First-principles data

With r2SCAN, we obtain for Au3La2Sr (space group P4/mmm) a reflectance at a wavelength of 450 nm of 34 %, a reflectance at a wavelength of 550 nm of 64 %, a reflectance at a wavelength of 633 nm of 60 % and a reflectance at a wavelength of 650 nm of 59 %.

Calculations on Ni2TaP (space group Pnma) with r2SCAN yield a reflectance at a wavelength of 450 nm of 52 %, a reflectance at a wavelength of 550 nm of 53 %, a reflectance at a wavelength of 633 nm of 53 % and a reflectance at a wavelength of 650 nm of 53 %.

Calculations on Ga4Au3AgSr2 (space group P-4m2) with r2SCAN yield a reflectance at a wavelength of 450 nm of 65 %, a reflectance at a wavelength of 550 nm of 69 %, a reflectance at a wavelength of 633 nm of 68 % and a reflectance at a wavelength of 650 nm of 68 %.

Calculations on Pd4Pt4Au (space group I4/mmm) with r2SCAN yield a reflectance at a wavelength of 450 nm of 66 %, a reflectance at a wavelength of 550 nm of 70 %, a reflectance at a wavelength of 633 nm of 74 % and a reflectance at a wavelength of 650 nm of 74 %.

Calculations on CaRh2P2 (space group I4/mmm) with r2SCAN yield a reflectance at a wavelength of 450 nm of 42 %, a reflectance at a wavelength of 550 nm of 48 %, a reflectance at a wavelength of 633 nm of 53 % and a reflectance at a wavelength of 650 nm of 54 %.

With r2SCAN, we obtain for PtPd3Sc (space group C2/m) a reflectance at a wavelength of 450 nm of 55 %, a reflectance at a wavelength of 550 nm of 55 %, a reflectance at a wavelength of 633 nm of 56 % and a reflectance at a wavelength of 650 nm of 56 %.

Calculations on BiRh3La (space group Imma) with r2SCAN yield a reflectance at a wavelength of 450 nm of 51 %, a reflectance at a wavelength of 550 nm of 56 %, a reflectance at a wavelength of 633 nm of 58 % and a reflectance at a wavelength of 650 nm of 58 %.

Calculations on GaAg2MgBa (space group Imm2) with r2SCAN yield a reflectance at a wavelength of 450 nm of 56 %, a reflectance at a wavelength of 550 nm of 59 %, a reflectance at a wavelength of 633 nm of 68 % and a reflectance at a wavelength of 650 nm of 69 %.

With r2SCAN, we obtain for In4AgF12 (space group I4/mmm) a reflectance at a wavelength of 450 nm of 0.0 %, a reflectance at a wavelength of 550 nm of 1 %, a reflectance at a wavelength of 633 nm of 8 % and a reflectance at a wavelength of 650 nm of 12 %.

With r2SCAN, we obtain for BaIrSnGe2 (space group I4mm) a reflectance at a wavelength of 450 nm of 47 %, a reflectance at a wavelength of 550 nm of 43 %, a reflectance at a wavelength of 633 nm of 54 % and a reflectance at a wavelength of 650 nm of 56 %.

With r2SCAN, we obtain for YPt2Si2 (space group I4/mmm) a reflectance at a wavelength of 450 nm of 42 %, a reflectance at a wavelength of 550 nm of 50 %, a reflectance at a wavelength of 633 nm of 51 % and a reflectance at a wavelength of 650 nm of 54 %.

Calculations on Ga3Rh2RuZr3 (space group P-62m) with r2SCAN yield a reflectance at a wavelength of 450 nm of 53 %, a reflectance at a wavelength of 550 nm of 51 %, a reflectance at a wavelength of 633 nm of 45 % and a reflectance at a wavelength of 650 nm of 45 %.

Calculations on Ni4ZrMg (space group F-43m) with r2SCAN yield a reflectance at a wavelength of 450 nm of 53 %, a reflectance at a wavelength of 550 nm of 53 %, a reflectance at a wavelength of 633 nm of 60 % and a reflectance at a wavelength of 650 nm of 62 %.

Calculations on SrAu9Sn2 (space group R-3m) with r2SCAN yield a reflectance at a wavelength of 450 nm of 57 %, a reflectance at a wavelength of 550 nm of 56 %, a reflectance at a wavelength of 633 nm of 63 % and a reflectance at a wavelength of 650 nm of 64 %.

With r2SCAN, we obtain for AlRuMg2 (space group P4mm) a reflectance at a wavelength of 450 nm of 49 %, a reflectance at a wavelength of 550 nm of 51 %, a reflectance at a wavelength of 633 nm of 57 % and a reflectance at a wavelength of 650 nm of 57 %.

With r²SCAN+rVV10, we obtain for Pt2Sr2Sb (space group Immm) a reflectance at a wavelength of 450 nm of 42 %, a reflectance at a wavelength of 550 nm of 52 %, a reflectance at a wavelength of 633 nm of 51 % and a reflectance at a wavelength of 650 nm of 51 %.

With r2SCAN, we obtain for Hf3Pd2Al7 (space group R-3m) a reflectance at a wavelength of 450 nm of 53 %, a reflectance at a wavelength of 550 nm of 55 %, a reflectance at a wavelength of 633 nm of 55 % and a reflectance at a wavelength of 650 nm of 55 %.

Calculations on PdPbO2 (space group Imma) with r2SCAN yield a reflectance at a wavelength of 450 nm of 35 %, a reflectance at a wavelength of 550 nm of 34 %, a reflectance at a wavelength of 633 nm of 33 % and a reflectance at a wavelength of 650 nm of 32 %.

With r2SCAN, we obtain for AlInCu2Ni2Ti2 (space group P-4m2) a reflectance at a wavelength of 450 nm of 42 %, a reflectance at a wavelength of 550 nm of 44 %, a reflectance at a wavelength of 633 nm of 43 % and a reflectance at a wavelength of 650 nm of 43 %.

Calculations on Ag5Au4In (space group C2/m) with r2SCAN yield a reflectance at a wavelength of 450 nm of 64 %, a reflectance at a wavelength of 550 nm of 77 %, a reflectance at a wavelength of 633 nm of 85 % and a reflectance at a wavelength of 650 nm of 87 %.

With r²SCAN+rVV10, we obtain for RhLa2Se (space group Cmcm) a reflectance at a wavelength of 450 nm of 38 %, a reflectance at a wavelength of 550 nm of 42 %, a reflectance at a wavelength of 633 nm of 43 % and a reflectance at a wavelength of 650 nm of 42 %.

Calculations on SnInSbSe (space group R3m) with r²SCAN+rVV10 yield a reflectance at a wavelength of 450 nm of 52 %, a reflectance at a wavelength of 550 nm of 50 %, a reflectance at a wavelength of 633 nm of 43 % and a reflectance at a wavelength of 650 nm of 42 %.

With r2SCAN, we obtain for Zr5Co2Rh (space group I4/mcm) a reflectance at a wavelength of 450 nm of 54 %, a reflectance at a wavelength of 550 nm of 58 %, a reflectance at a wavelength of 633 nm of 59 % and a reflectance at a wavelength of 650 nm of 60 %.

With r2SCAN, we obtain for RuErGe (space group Pnma) a reflectance at a wavelength of 450 nm of 45 %, a reflectance at a wavelength of 550 nm of 47 %, a reflectance at a wavelength of 633 nm of 49 % and a reflectance at a wavelength of 650 nm of 50 %.